Task: estimate the LDA result for t-phase ZrO2 (P42/nmc) doped with 3.12% Y (cation-site basis) and 1.56% Cl (anion-site basis) (stress-free, Zr31YO63Cl SQS supercell, one configuration) (remark: the same calculation in r2SCAN+rVV10 missed its lab check).
Answer: relative energy with respect to the ferroelectric Pca2_1 phase 26.4 meV per formula unit

Q: What does PBEsol give for diffusion of the pair of substitutional C and a vacancy on Si sites along the coincidence interface of C54 TiSi2(001) with Si-terminated 3C-SiC(111) (3:7 surface cell match, 10.7° rotation, SiC strained by 1.6% and 1%, a < b < c setting) (remark: the same calculation in r2SCAN missed its lab check; an idealized interface)?
A: The [110] migration barrier is 1.79 eV, the E_m (in-plane, ⊥ [110]) is 1.79 eV, the excess migration barrier over bulk for the easiest direction is 0.57 eV and the migration barrier in the easiest direction minus the bulk's, plus the segregation energy is -2.28 eV.

Q: What does RPBE//rev-vdW-DF2 give for AlCl* → Al* + Cl* on Al/Rh-terminated RhAl(110) with 8.9 O/nm² preadsorbed (surface cell area 1.01 nm²) (remark: the saddle has no imaginary mode on a rigid slab; the surface itself rearranges; the layer rearranges into a higher form than its reference, and a lower one may exist; may include a further rebuilding of the surface)?
A: The TS energy shift, covered minus clean surface, gas-referenced is -0.85 eV.

Task: estimate the r2SCAN result for Ir migration by the vacancy mechanism in TiSi in Pnma (on Si's site, paired with a vacancy of Si, axes b < c < a).
Answer: iridium Bader net charge in the minimum-energy state -2.35 e, Ir magnetic moment in the lowest-energy configuration 0 μB, relaxation volume in the lowest-energy state 2.6 Å³, shortest Ir-Si distance in the lowest-energy state 2.42 Å and shortest Ir-Ti distance in the lowest-energy state 2.46 Å

Q: What does G0W0@ωB97X-D3(BJ)//ωB97X-D3(BJ) give for gaseous SiF(NMe2)2 (name: bis(dimethylamido)fluorosilicon) (remark: not checked against measurements)?
A: The negative of the energy of occupied level 7 relative to vacuum, counted from the highest, degenerate levels grouped is 13.6 eV, the negative of the energy of occupied level 8 relative to vacuum, counted from the highest, degenerate levels grouped is 14.0 eV, the negative of the energy of occupied level 9 relative to vacuum, counted from the highest, degenerate levels grouped is 14.6 eV, the negative of the energy of occupied level 10 relative to vacuum, counted from the highest, degenerate levels grouped is 15.0 eV, the negative of the energy of occupied level 11 relative to vacuum, counted from the highest, degenerate levels grouped is 15.2 eV and the negative of the energy of occupied level 12 relative to vacuum, counted from the highest, degenerate levels grouped is 15.5 eV.

Q: What does r2SCAN give for an O atom (bonded to 2 In and 1 Zn; 3.61 Å from the defect) at an O vacancy with one H 2.6 Å away (charge -1; as H on metal; the missing O was bonded to 2 In and 1 Zn; the metals nearest to the vacant site are In at 1.5 Å, In at 1.9 Å, Zn at 3.3 Å, Zn at 3.4 Å and Zn at 3.5 Å) in low-density a-InGaZnO4 (ρ = 5.53 g/cm³) (remark: such values missed their lab check; a learned potential made the glass; the structure isn't a minimum in HSE06; metals trap two of the electrons, and in HSE06 such forms are almost never as stable as charge +1)?
A: The ¹⁷O C_Q is 5.31 MHz and the η_Q is 0.60.

Task: estimate the DD-PBE0 on HSE06 geometries result for Re on the Zn site (Re_{Zn}) in wurtzite ZnO in P63mc, #186 (charge +3, spin 1, about C3v symmetry, nucleus: Zn with 4 O at 1.95 to 2.09 Å, 3.46 Å from the atom with the most spin, mean of 3 alike).
Answer: eQV_zz/h (⁶⁷Zn) 16.9 MHz and net spin within the atom's Voronoi cell 0.007 electrons

Task: estimate the r2SCAN+rVV10 result for a RuO2(100)(O-terminated)/HfO2(001)/RuO2(100)(O-terminated) supercell in short circuit, with HfO2 in the monoclinic P21/c phase (8 cation planes thick, clamped to the polar phase's lattice, twofold axis a along the polar phase's long axis, rutile RuO2 strained to fit the film, single domain) (remark: the same calculation in HSE06 missed its lab check; an electrode reconstructed; an interface reacted).
Answer: conduction band offset from the electrode Fermi level, mean of both interfaces 3.07 eV and hole barrier height averaged over both interfaces 1.56 eV

Q: What does HISS give for V_O with added N near the a-HfO2/a-SiO2 interface (2.0 Å from interface 1 on the amorphous HfO2 side) (remark: one site in one model; a nearby site is lower; a lower state of another sort isn't counted; not checked against measurements)?
A: The N binding energy at fixed charge state q = +1 (free-atom reference, positive = bound) is 3.90 eV.

Task: estimate the HSE06 result for Mo on the Ge site (Mo_{Ge}) in ordered GeSe0.75S0.25 in P-1, #2 (ordered alloy, 2i site coordinated by 1 S and 2 Se, mean distance 2.53 Å) (remark: less sure for a partly filled d or f shell; a charge may not be stable).
Answer: transition level ε(-1/-2) measured from the VBM 1.32 eV and transition level ε(-1/-2) measured down from the CBM 0.14 eV

Task: estimate the TASK result for V_O defect in the interface region of SiO2 on Ge(001) (2-coordinated site (all Si) in amorphous SiO2, 5.3 Å away from interface 2) (remark: one site in one model; one charge is only metastable; the same calculation in HSE06 missed its lab check).
Answer: (+2/+1) charge transition level above the Ge VBM -0.95 eV, (+2/0) charge transition level above the Ge VBM -1.98 eV and (+1/0) charge transition level above the Ge VBM -3.00 eV

Q: What does r2SCAN+rVV10 give for the reaction Ga(CH3)2* → GaCH3* + CH3* (decomposition of an adsorbed fragment; the group's CH3 moves to a surface Ge atom that is three or more bonds from its site, and its Ga atom bonds to a surface Ge atom that is two bonds from its site) at the two atoms of one dimer (Ge-Ga(CH3)2 and Ge-CH3) on otherwise clean germanium (001)-(2×1) surface (2.56 nm² surface cell)?
A: The d(C–Ge) at the TS (bond formed) is 2.30 Å, the d(Ga–Ge) at the TS (bond formed) is 3.97 Å, the R(Ga-C) in the transition-state geometry, bond broken is 2.24 Å and the lower bound on the TS imaginary frequency is 300 cm⁻¹.

Task: estimate the rev-vdW-DF2 result for Mo(N(CH3)2)4* → Mo(N(CH3)2)3* + N(CH3)2* on the Si-terminated Mo5Si3(110) surface (remark: this method puts whole depositions too far uphill).
Answer: reaction energy relative to isolated adsorbed species, without coadsorbate interactions -1.63 eV

Q: What does HSE06 on r2SCAN geometries give for an O atom (bonded to 2 In and 2 Ga; 3.21 Å from the defect) at an O vacancy holding one H (charge +1; as H on metal; the missing O was bonded to 4 In; nearest metals In at 2.1 Å, In at 2.3 Å, In at 2.5 Å, In at 2.6 Å and Ga at 3.3 Å) in amorphous indium gallium zinc oxide with an atomic ratio of In:Ga:Zn = 4:1:1 (remark: such values missed their lab check; a learned potential made the glass)?
A: The ¹⁷O C_Q is 4.80 MHz.

Q: What does r2SCAN give for a Zr–Zr defect pair (Zr_{Y}–Zr_{Y}) in cubic Y2O3 in Ia-3, #206 (defect charge 0, Y site with CN = 6, host d(Y–O) = 2.25–2.33 Å) (remark: such values missed their lab check, which had only other elements)?
A: The Y 3d binding energy shift relative to defect-free bulk in the initial-state approximation (single atom 3.0 Å from the defect centre) is 0.12 eV and the Y 3d ΔBE (initial state, defective minus perfect crystal, 2-atom average at 4.0 Å from the defect center) is 0.08 eV.

Task: estimate the harmonic transition-state theory on rev-vdW-DF2 result for HCOOH* dissociation to CHOH* and O* on the PhEt-covered Ru(10-15) surface (1.8 PhEt/nm²) (1.69 nm² cell, PhEt: ethylbenzene) (remark: this method missed its lab check on clean surfaces' barriers; any barrier to entering the layer is left out).
Answer: log10 γ (reaction probability per gas-phase collision with the surface, no blocking by the layer, 300 °C) -0.3

Task: estimate the PBE0-D3(BJ)/SMD//B3LYP-D4 result for the cleavage of the Si(OH)2-Si backbond by NH2O⁻ in water on an edge of the H-capped Si10 cage model of Si(100) (1 M etchant, 3 more waters treated explicitly, associative channel) (remark: this method missed its lab check; the change with temperature is unreliable).
Answer: log10 k (Eyring, per bond, k in s⁻¹, 80 °C, 1 M etchant) 5.1

Task: estimate the r2SCAN with semicore states result for an O atom (bonded to 3 In at 2.07 to 2.10 Å) in amorphous ternary oxide containing indium and zinc in a mole ratio of 5 to 1 (pristine, quenched model 6) (remark: such values missed their lab check; a learned potential made the glass).
Answer: ¹⁷O C_Q 4.76 MHz

Q: What does r2SCAN on HSE06 geometries give for Re on the Si site (Re_{Si}) in beta-Si3N4 (charge 0, spin 1/2, about Cs symmetry, nucleus: Si with 4 N at 1.71 to 1.75 Å, 2.98 Å from the atom with the most spin, mean of 2 alike)?
A: The net spin within the atom's Voronoi cell is 0.003 electrons.

Q: What does r2SCAN molecular dynamics give for one impact of a neutral 50 eV Ar atom on freestanding 1LG (projectile launched 75° from the normal, aimed to miss one top-layer carbon atom by 1.77 Å and another by 1.39 Å, 0 K substrate) (remark: one trajectory, not a mean)?
A: The end-of-run kinetic energy of the non-escaping atoms at t = 177 fs is 2.54 eV, the change in potential energy ΔU at the end of the trajectory, t = 177 fs is 1.44 eV and the energy extracted by the damping forces emulating the rest of the solid over the whole 177 fs run is 0.50 eV.

Task: estimate the RPBE result for a 3-atom Nb cluster on bare NiSi(010), in the setting Pnma, whose b is the shortest axis (lowest form found, including any reaction with the surface) (remark: the same calculation in r2SCAN+rVV10 missed its lab check; may include a change of the surface itself; it reacts with the surface, and a lower structure may well be missing; the thin slab distorts; the surface is metastable, as it has a lower form).
Answer: cluster binding energy per atom vs. separated adatoms on the surface (positive = bound) 0.47 eV, formation energy per atom with respect to bulk metal -0.23 eV and per-atom atomization energy of the supported cluster, to free atoms and the bare surface 6.62 eV

Task: estimate the ωB97M-V/C-PCM//B3LYP-D4 result for breaking of the Si–N bond in the SiCN model compound Si(CH3)3-NHSiH3 by HF combined with HCl under aqueous conditions (explicit solvation by 3 extra waters, 1 molar etchant in preassociated form, direct channel, not via an adduct) (remark: this method missed its lab check; the change with temperature is unreliable; ωB97M-V's Si-N barriers are far below those from measured etch rates).
Answer: log10 of the Eyring rate constant per bond (s⁻¹) at 80 °C and 1 M preassociated etchant 7.0

Task: estimate the rev-vdW-DF2 result for the elementary step H2* → 2H* on Ir(211) with a F precoverage of 14.6 × 10¹⁴ atoms/cm² (surface cell area 1.09 nm²) (remark: this method missed its lab check on clean surfaces' barriers; the layer has a lower arrangement that the search missed; the layer rearranges into a higher form than its reference, and a lower one may exist; getting through the layer probably has a higher barrier; the clean surface's value is doubtful; it binds differently on the clean surface).
Answer: TS energy shift, covered minus clean surface, gas-referenced 0.07 eV

Q: What does PBEsol ΔSCF on r2SCAN+rVV10 geometries give for a C atom (in C2H6Al; bonded to 3 H and Al; one of 2 alike) of the adsorbed product of the step S-H* + AlMe3 → S-AlMe2* + CH4 on zinc-blende ZnS(110) at one H2S per top Zn, of which 1/3 have split into SH and H (adsorbed at a surface density of 0.82 × 10¹⁴ per cm²) (remark: its lab check passed, but had no case like this; the surface is metastable, as it has a lower form; the product may have lower forms)?
A: The binding energy E_b of the carbon 1s level with respect to the vacuum level of the surface without adsorbates (calibrated to one measured line) is 288.15 eV.

Q: What does HSE06 on r2SCAN geometries give for a Zn atom (bonded to 4 O; 3.38 Å from the defect) at interstitial H (charge -1; as a hydroxyl; nearest metals In at 2.2 Å, In at 2.5 Å, Zn at 2.5 Å, In at 2.9 Å and Zn at 3.2 Å) in amorphous ternary oxide containing indium and zinc in a mole ratio of 2 to 1 (remark: such values missed their lab check; a learned potential made the glass; it may ionize in a larger cell; metals trap two of the electrons, and in HSE06 such forms are almost never as stable as charge +1)?
A: The C_Q(⁶⁷Zn) is 21.7 MHz.

Task: estimate the PBEsol on HSE06 geometries result for Ga on the Zr site (Ga_{Zr}) in monoclinic ZrO2 in P21/c, #14 (charge +1, spin 1, about C1 symmetry, nucleus: Ga with 5 O at 1.89 to 2.13 Å, part of the defect, 2.13 Å from the atom with the most spin) (remark: a lower, rearranged state exists; the isotropic part lacks core polarization).
Answer: A_iso(⁶⁹Ga) -40.9 MHz and Ga-69 dipolar hyperfine constant A_dip (A∥ = A_iso + 2A_dip) 0.57 MHz

Q: What does HSE06 ΔSCF on r2SCAN+rVV10 geometries give for a Cl atom (in BCl2; bonded to B, and to Ga of the surface) of reacted BCl3 (split into BCl2 (on Ga and O) and Cl (on Ga)) on bare (010)-oriented β-Ga2O3 surface (adsorbed at a surface density of 0.73 × 10¹⁴ per cm²) (remark: its lab check passed, but had no case like this; the surface is metastable, as it has a lower form; other products may be lower)?
A: The binding energy E_b of the chlorine 2p3/2 level with respect to the vacuum level of the surface without adsorbates (calibrated to one measured line) is 205.80 eV.

Q: What does LC-ωPBE-D3(BJ)/SMD//B3LYP-D4 give for the aqueous cleavage of the Si-Ge bond of SiH3-GeH3 (a cluster model of SiGe) by water (helped by H3PO4) (3 further explicit waters, etchant at 1 mol/L, direct path with no adduct) (remark: this method missed its lab check; the change with temperature is unreliable; ωB97M-V's barriers for Ge and SiGe are far above those from measured etch rates)?
A: The log10 k (Eyring, per bond, k in s⁻¹, 80 °C, 1 M etchant) is -8.3 and the log10 k (Eyring, per bond, k in s⁻¹, 160 °C, 1 M etchant) is -6.1.

Q: What does LAK on r2SCAN geometries give for an O atom (bonded to 1 In, 1 Ga and 2 Zn at 1.98 to 2.16 Å) in amorphous indium gallium zinc oxide with an atomic ratio of In:Ga:Zn = 5:1:3 (pristine, quenched model 5) (remark: such values missed their lab check; a learned potential made the glass)?
A: The ¹⁷O C_Q is 2.21 MHz.

Task: estimate the PBEsol on HSE06 geometries result for a vacancy–Ga defect pair (v_{O}–Ga_{Al}) in theta-Al2O3 (charge +1, spin 1/2, on the Al site with 4 O at a mean 1.77 Å and the O site with 3 Al at a mean 1.83 Å, about Cs symmetry, nucleus: Al with 5 O at 1.83 to 1.96 Å, 3.36 Å from the atom with the most spin, mean of 2 alike) (remark: this charge is never the stable one; the isotropic part lacks core polarization).
Answer: ²⁷Al Fermi contact coupling A_iso 24.1 MHz and ²⁷Al dipolar hyperfine coupling b (A_∥ = a_iso + 2b) 3.71 MHz

Task: estimate the PBE0-D3(BJ) on r2SCAN+rVV10 geometries result for the reaction W-O + H2S → W-SH + H-O of one molecule with one W-O bond in amorphous WO3 network (at one 1.7 Å bond picked for a low product, with the attacked W bonded to 4 O, and the leaving O to 1 W) (remark: barely checked against measurements; a learned potential made the glass; other bonds change too; its cells are open ones, with large voids; probably about 0.2 eV too low, to judge by coupled cluster on molecules; the search is unsure in glasses with a metal; the attacked bond doesn't fully break).
Answer: activation barrier ΔE‡ referenced to the molecule's most stable precursor state at the bond 0.78 eV

Task: estimate the ωB97M-V//ωB97X-D3(BJ) result for the gas-phase oxidative addition Rh(C2H4)Cp + SiHCl3 → RhH(SiCl3)(C2H4)Cp (remark: this method missed its lab check on transition metals' reaction enthalpies).
Answer: 298 K reaction enthalpy -206.9 kJ/mol, reaction Gibbs energy Δ_rG at 100 °C and 1 bar -139.1 kJ/mol, reaction Gibbs energy Δ_rG at 200 °C and 1 bar -120.2 kJ/mol, reaction Gibbs energy Δ_rG at 300 °C and 1 bar -101.4 kJ/mol and reaction Gibbs energy Δ_rG at 400 °C and 1 bar -82.7 kJ/mol